Computed values

Compound, Symmetry, Method, Surface energy [J/m2]
AgCd2InSe4(1 0 1), I-42m, r²SCAN, 0.39
TbMgGa(11-20), P-62m, r2SCAN+rVV10, 1.40